Calculated properties

- Ti2Pt2SnSi in P-4m2: WC theoretical lowest direct bandgap 0.822 eV
- Al₃BAs₄ in R3m: HSE06 formation energy from the elements -0.3 eV atom⁻¹
- MgScCuSn in F4̄3m: PBEsol directionally averaged resistivity–mean free path product 21.66 10⁻¹⁶ Ω m², Voigt-Reuss-Hill Poisson ratio ν_VRH 0.318, aggregate compressional wave velocity VP 4.579 km s⁻¹, S-wave velocity of the polycrystalline material 2.368 km s⁻¹, Debye temperature from elastic constants 297.1 K
- TaNbCo₆ in Fm3̄m, +2% biaxial strain in the (110) plane: PET-OMat-S (machine-learned potential) cell volume per atom 12 A^3/atom